Calculated properties

Ti₅O (C2/c) by DFT (r2SCAN) -> average distance d_avg from O to the 6 nearest atoms 2.073 Å
Ca6Si2SO (C2/m) by DFT (r2SCAN) -> average distance d_avg from O to the 6 nearest atoms 2.417 Å, average distance d_avg from S to the 6 nearest atoms 2.681 Å
Sc6Zr3S2O (C2/m) by DFT (r2SCAN) -> average distance d_avg from O to the 6 nearest atoms 2.270 Å, average distance d_avg from S to the 6 nearest atoms 2.504 Å
Y₈O₃N₃ (C222) by DFT (r2SCAN) -> average distance d_avg from O to the 6 nearest atoms 2.433 Å